Computed values

With DD-r²SCAN, we obtain for a fluorine interstitial defect neighboring a substitutional lithium impurity at the gallium site in hexagonal GaN (N↑ − N↓ equivalent to 1 μB at q = -2 and 0 μB at q = -3) (remark: the pair isn't bound at some charges; such barriers missed their lab check, and real ones can be far lower) a classical capture barrier from the configuration-coordinate curves (electron capture at charge -2) of 0.00 eV, a Marcus capture barrier (electron capture at charge -2) of 0.00 eV and a Marcus capture barrier (hole capture at charge -3) of 0.61 eV.
With PBEsol on r²SCAN+rVV10 geometries, we obtain for a shorted capacitor of monoclinic (P21/c) ZrO2 (001) between O-ended IrO2(100) electrodes (8 cation planes thick, clamped to the polar phase's lattice, twofold axis a along the polar phase's long axis, rutile IrO2 strained to fit the film, single domain) (remark: the same calculation in HSE06 missed its lab check; an electrode reconstructed) an electron barrier (mean of both interfaces) of 1.67 eV and a hole barrier (mean of both interfaces) of 1.96 eV.
With PBEsol, we obtain for a P adatom on Al(100) (remark: the same calculation in r2SCAN+rVV10 missed its lab check on barriers) a hopping diffusion barrier in the easiest direction of 0.922 eV.
With r²SCAN+rVV10, we obtain for a surface Al atom (bonded to 3 N, and to C of the adsorbate; level with the adsorbate-free surface's top heavy atom) beside reacted AlEt3 (split into C4H10Al (on Al and N) and C2H5 (on Al)) on bare AlN(10-10) (coverage 1.08 per nm²) (remark: other products may be lower) a shortest bond length Al-N of 1.84 Å, a longest bond length Al-N of 1.88 Å and a bond length Al-C (to the adsorbate) of 2.16 Å.
With HSE06, we obtain for Sc on Hf's site next to Ti on Hf's site in HfO2 (space group Pca21) (charge 0, spin 1/2, about C1 symmetry, nucleus: O with 1 Ti at 2.03 Å and 2 Hf at 2.08 to 2.16 Å, 2.56 Å from the atom with the most spin) (remark: a lower, rearranged state exists; the electron may be partly the host's own) a principal ¹⁷O hyperfine value (smallest in size) of 0.66 MHz, a principal ¹⁷O hyperfine value (middle in size) of 1.19 MHz, a principal ¹⁷O hyperfine value (largest in size) of -32.3 MHz and a core-polarization part of the isotropic ¹⁷O hyperfine coupling of 9.36 MHz.
Calculations on a Ga atom (bonded to 4 O at 1.83 to 1.87 Å) (the 3rd highest in coupling of 3 such) in amorphous gallium-zinc oxide (1:2 Ga:Zn) (quenched sample no. 5, free of defects) with r²SCAN with semicore states (remark: such values missed their lab check; a learned potential made the glass; the sign means little, as η is near 1) yield a quadrupole coupling C_Q of ⁷¹Ga of -9.7 MHz.
Calculations on a lithium interstitial defect neighboring a substitutional magnesium impurity at the silicon site in α-quartz SiO2 (charge +1, spin 1, about C2 symmetry, nucleus: Si with 4 O at 1.59 to 1.68 Å, 1.68 Å from the atom with the most spin, mean of 2 alike) with DD-PBE0 on HSE06 geometries (remark: the ground state is unsure; the isotropic part lacks core polarization) yield an isotropic ²⁹Si hyperfine coupling a of 17.1 MHz and an axial ²⁹Si hyperfine coupling b (A∥ = a + 2b) of -0.45 MHz.
With ωB97M-V//ωB97X-D3(BJ), we obtain for the gas-phase protolysis Ru(EtCp)(dmpd) + HI → Ru(dmpd)I + EtCpH (EtCpH: 1-ethylcyclopentadiene, dmpd: 2,4-dimethylpentadienyl) (remark: this method missed its lab check on transition metals' reaction enthalpies) a reaction enthalpy at 298 K of 135.2 kJ/mol, a Gibbs energy of reaction at 100 °C and 1 bar of 113.1 kJ/mol, a Gibbs energy of reaction at 200 °C and 1 bar of 107.6 kJ/mol, a Gibbs energy of reaction at 300 °C and 1 bar of 102.4 kJ/mol and a Gibbs energy of reaction at 400 °C and 1 bar of 97.4 kJ/mol.
Calculations on cubic TaN (space group Fm-3m) with r2SCAN (remark: not checked against measurements) yield a bulk ballistic conductance per area at 300 K (along [111]) of 1.69 ×10¹⁵ S/m².
Calculations on F diffusion in bulk hcp Ru with RPBE (remark: the same calculation in r2SCAN missed its lab check) yield an energy of the substitutional F above the most stable state of F there of 0.00 eV and an energy of the interstitial F above the most stable state of F there of 1.50 eV.
Calculations on Zn on Hf's site near the interface of amorphous HfO2 on amorphous InGa3Zn2O8 (0.9 Å into the amorphous HfO2 from interface 2, at a site bonded to 6 O) with r2SCAN (remark: one site in one model; a metastable level in HSE06; the glass itself may hold the carrier; includes a wider rearrangement of the stack; involves a charge at which the stack's own anions bond to each other; not converged with the cell's size; the same calculation in HSE06 missed its lab check) yield a transition level above valence band of amorphous InGa3Zn2O8 (+2/+1) of 0.09 eV.
With r2SCAN, we obtain for missing In atom with 3 H atoms added, near the boundary of amorphous HfO2 on amorphous In2O3 (at a depth of 3.0 Å in amorphous In2O3 from interface 1) (remark: one site in one model; includes a wider rearrangement of the stack; a broken-symmetry spin state; not checked against measurements) a binding energy (positive if bound) relative to 3 free H atoms (charge +2 before and after) of 13.47 eV.
With RPBE on r²SCAN geometries, we obtain for Rh in solid solution in cubic ZrN (space group Fm-3m) (Δμ_i ≤ 0 and vacancy E_f ≥ 0 as the only bounds on the rich limits, no limits from other compounds) (remark: not checked against measurements) an equilibrium activation energy of diffusion as an interstitial, from its most stable site (Zr-rich) of 5.55 eV and an equilibrium activation energy of diffusion as an interstitial, from its most stable site (N-rich) of 6.27 eV.
With r²SCAN+rVV10, we obtain for the band of the rock of CH3 bonded to Si (mixed with the antisymmetric Si-C stretch of CH3 bonded to Si; the 2nd highest in wavenumber of 3 such; one mode per cell) at the reacting site after the step SiMe3(NMe2) → SiMe3* + NMe2* on bare MgO(100) surface with no adsorbates (computational cell 1.4 nm² in area) (remark: such values missed their lab check in r2SCAN+rVV10; the product may have lower forms) a harmonic wavenumber of 789 cm-1 and a harmonic wavenumber with D in place of H of 650 cm-1.
Calculations on the gas-phase oxidative addition NbCp(CO)3 + H2O → NbHCp(OH)(CO)3 with ωB97X-D3(BJ) yield an activation entropy at 298 K and 1 bar (from separated reactants, singlet path) of -149.6 J/(mol K) and a zero-point contribution to the activation enthalpy (from separated reactants, singlet path) of -4.3 kJ/mol.
With DD-RSH-CAM, we obtain for a substitutional niobium impurity at the aluminum site in tetragonal ordered In0.5Al0.5P (space group P-4m2) a lowest stable charge of -1 e.